DFT results

## fluorinated anatase TiO2(101), with 5.2 terminal F and 5.2 bridging F per nm², after adsorbing 1.7 HF per nm², 1.16 nm² cell
r2SCAN+rVV10 results
remark: a rebuilt layer, which a real surface needn't reach
mean q_Bader(O) before modification, lifted surface O bonded to 2 added H atoms: -1.18 e
mean Bader charge on the modified surface, lifted O bonded to 2 added H: -1.18 e
avg. O–Ti backbond length, pre-modification (only bonds left intact, raised surface O with 2 added H attached): 1.966 Å
average length of the remaining back bonds to Ti on the modified surface, for lifted surface O binding 2 added H: 2.119 Å

## N-adsorbed InP(110) (θ = 4.1 N/nm², initially adsorbate-free surface), lateral cell area of 1.47 nm²
r2SCAN+rVV10 results
remark: a rebuilt layer, which a real surface needn't reach
initial mean Bader charge of surface P later bonded to 2 added N: -0.82 e
mean net atomic charge (Bader) after modification, surface P with 2 added N neighbors: 1.82 e

## C54-TiSi2(001), restructured from the clean surface, after adsorbing 5.1 S per nm², lateral cell area of 1.57 nm²
r2SCAN+rVV10 results
remark: a rebuilt layer, which a real surface needn't reach
initial mean Bader charge of surface Si later bonded to 1 added S: -0.61 e
mean net atomic charge (Bader) after modification, surface Si with 1 added S neighbors: 0.00 e
mean length of the intact back bonds to Si, Ti before the modification (surface Si bonded to 1 S of the added atoms): 2.588 Å
mean length of the intact back bonds to Si, Ti after the modification (surface Si bonded to 1 S of the added atoms): 2.599 Å

## restructured, hydroxylated tetragonal-phase SrTiO3(001) slab, SrO-terminated, with OH bridging pairs of Sr and lattice OH, 6.6 OH per square nanometre swapped for Br, lateral cell area of 1.21 nm²
r2SCAN+rVV10 results
remark: a rebuilt layer, which a real surface needn't reach
mean q_Bader(Sr) before modification, lifted surface Sr bonded to 4 added Br atoms: 1.63 e
mean Bader charge on the modified surface, lifted Sr bonded to 4 added Br: 1.59 e
avg. Sr–O backbond length, pre-modification (only bonds left intact, raised surface Sr with 4 added Br attached): 2.569 Å
average length of the remaining back bonds to O on the modified surface, for lifted surface Sr binding 4 added Br: 2.629 Å